NbMnGe (I4/mmm)
functional: DFT (r2SCAN)
μ_0M_s: 0.66 T
spin polarisation at the Fermi level: 8 %

Y₂NpPuO₈ (Pmmm)
functional: DFT (r2SCAN)
μ_0M_s: 0.39 T

Li₂CeCoF₈ (Cmmm)
functional: r2SCAN+U
μ_0M_s: 0.24 T

KSrFeCl₅ (C2/c)
functional: r2SCAN+U+rVV10
μ_0M_s: 0.19 T

Y2ZnAl2 (C2/m)
functional: DFT (r2SCAN)
μ_0M_s: 0.059 T
spin polarisation at the Fermi level: 31 %

Γ-Fe₄Zn₉
functional: DFT (r2SCAN)
μ_0M_s: 0.69 T
spin polarisation at the Fermi level: -8 %

BaAgPuS₃ (Cmcm)
functional: r2SCAN+rVV10
μ_0M_s: 0.39 T

K₂Pu₃O₆ (C2/m)
functional: DFT (r2SCAN)
μ_0M_s: 0.79 T
spin polarisation at the Fermi level: 100 %

Li5NiF8 (Cmmm)
functional: r2SCAN+U
μ_0M_s: 0.087 T

ZrTiSn (Pnma)
functional: DFT (r2SCAN)
μ_0M_s: 0.21 T
spin polarisation at the Fermi level: -5 %

ScMg₅ (P4/mmm)
functional: DFT (r2SCAN)
μ_0M_s: 0.062 T
spin polarisation at the Fermi level: 11 %

CrFeSb (F4̄3m)
functional: DFT (r2SCAN)
μ_0M_s: 0.23 T
spin polarisation at the Fermi level: 87 %

ZrFeSi (Pnma)
functional: DFT (r2SCAN)
μ_0M_s: 0.51 T
spin polarisation at the Fermi level: -45 %

BaPu2O4 (Fd-3m)
functional: DFT (r2SCAN)
μ_0M_s: 0.87 T
spin polarisation at the Fermi level: 100 %

KNaWBr₆ (P3̄1c)
functional: r2SCAN+U+rVV10
μ_0M_s: 0.079 T

IrCu₅ (C2/m)
functional: DFT (r2SCAN)
μ_0M_s: 0.065 T
spin polarisation at the Fermi level: 17 %

Fr₂PaCl₆ (P3̄m1)
functional: r2SCAN+rVV10
μ_0M_s: 0.039 T

NaBa₂Ni₃O₆ (C2/m)
functional: r2SCAN+U
μ_0M_s: 0.070 T

Li4FeTeO6 (C2)
functional: r2SCAN+U
μ_0M_s: 0.41 T

Nb₂MoFe (P4/mmm)
functional: DFT (r2SCAN)
μ_0M_s: 0.24 T
spin polarisation at the Fermi level: 18 %

Ni₂O₃ (Ia3̄)
functional: r2SCAN+U
μ_0M_s: 0.49 T
spin polarisation at the Fermi level: 100 %

C₂₄H₂₀Cl₂CuN₄O₄ (P1̄)
functional: r2SCAN+rVV10
μ_0M_s: 0.022 T

NbMnCo4 (F-43m)
functional: DFT (r2SCAN)
μ_0M_s: 1.46 T
spin polarisation at the Fermi level: -34 %

K₂ReF₈ (Pnma)
functional: DFT (r2SCAN)
μ_0M_s: 0.074 T